DFT results

boron nitride (BN), N recoil, hexagonal BN structure, atom with 3 B neighbours, 192 atoms at 0 K, lattice from r2SCAN+rVV10, recoil direction [1 -0.27 -0.73 -0.74] (64° from a bond), passing 0.7 Å from the B atom 4.0 Å along the path / r²SCAN molecular dynamics / largest single-atom E_kin excluding the struck atom, following a recoil of 29.7 eV: 3.1 eV